DFT results

We ran PBEsol on Y3PtAl3Ge2 [P-62m] and found that its volume is 19 Å³ per atom.
When Te substituting for Ag (Te_Ag) in orthorhombic AgC2N3 [#62] (site fraction 1/8) is calculated with LDA, the largest spin moment on one atom is 0.415 μB.
We ran HSE06 on a monoclinic Ta2Se3(1 1 0) slab [#11] (film thickness 8.9 Å) (remark: doubtful: this k-mesh is coarse for a metal) and found that its electron affinity is 3.3 eV.
When a neutral Si-site vacancy (V_Si) in XA-type Fe2CoSi (32-atom supercell) is calculated with PBEsol, the density of states within about 0.4 eV of the Fermi level is 0.705 states/eV per atom, the spin polarisation near the Fermi level is 14.64 %, the net spin moment of the cell is 36.72 μB and the largest spin moment on one atom is 2.587 μB.
When vanadium substituting for Ti in ZrGa2-type TiAl2 (site fraction 1/12) is calculated with r2SCAN, the density of states within about 0.4 eV of the Fermi level is 0.445 states/eV per atom.
When hexagonal TiCoSn [#194] is calculated with PBEsol, the elastic constant C33 is 248.2 GPa, the elastic constant C44 is 54.57 GPa, the Poisson's ratio (Hill average) is 0.341, the longitudinal speed of sound in a polycrystal is 5.317 km/s, the transverse speed of sound in a polycrystal is 2.614 km/s and the elastic Debye temperature is 353.7 K.
When Hf substituting for Zr in Zr6C2N [P-31m] (1 in 18) is calculated with r²SCAN+SOC (remark: doubtful: it includes the strain energy of another functional's geometry), the substitution energy is -0.1 eV.
When a cubic USb(0 0 1) slab [#225] (film thickness 15.2 Å) is calculated with PBEsol (remark: doubtful), the density of states within about 0.2 eV of the Fermi level is 3.479 states/eV per atom and the spin polarisation near the Fermi level is 86.94 %.